## ZrCr2NiO6 (P2/c, no. 13)
r2SCAN+U+rVV10 results
largest atomic magnetic moment: 2.39 Bohr magnetons
magnetisation μ_0M: 0.00 T
min(E_non-FM) − E_FM: -38 meV per magnetic atom

## Cu2SiO4 (I-42m, no. 121)
r2SCAN+U results
largest atomic magnetic moment: 0.72 Bohr magnetons
magnetisation μ_0M: 0.00 T
min(E_non-FM) − E_FM: -11 meV per magnetic atom

## CuAg2SeO4 (P-1, no. 2)
r2SCAN+rVV10 results
largest atomic magnetic moment: 0.59 Bohr magnetons
magnetisation μ_0M: 0.00 T
min(E_non-FM) − E_FM: -51 meV per magnetic atom

## RuTi4Ge (P-3m1, no. 164)
DFT-r2SCAN results
remark: the magnetic order is undecided
largest atomic magnetic moment: 1.22 Bohr magnetons
magnetisation μ_0M: 0.07 T
magnitude of the spin polarisation P at the Fermi energy: 12 %
min(E_non-FM) − E_FM: -4 meV per magnetic atom

## Pb5NiHo (Pm, no. 6)
DFT-r2SCAN results
remark: 4f moments left out; the magnetic order is undecided
largest atomic magnetic moment: 0.06 Bohr magnetons
magnetisation μ_0M: 0.00 T
magnitude of the spin polarisation P at the Fermi energy: 4 %
min(E_non-FM) − E_FM: 0.0 meV per magnetic atom

## Co2Bi2O5 (Ima2, no. 46)
r2SCAN+U+rVV10 results
largest atomic magnetic moment: 2.47 Bohr magnetons
magnetisation μ_0M: 0.00 T
min(E_non-FM) − E_FM: -42 meV per magnetic atom

## CrFe3O6 (Cm, no. 8)
r2SCAN+U results
largest atomic magnetic moment: 3.90 Bohr magnetons
magnetisation μ_0M: 0.21 T
min(E_non-FM) − E_FM: -190 meV per magnetic atom

## CrAgAl2 (P4/mmm)
DFT-r2SCAN results
largest atomic magnetic moment: 3.27 Bohr magnetons
magnetisation μ_0M: 0.00 T
magnitude of the spin polarisation P at the Fermi energy: 0.00 %
min(E_non-FM) − E_FM: -162 meV per magnetic atom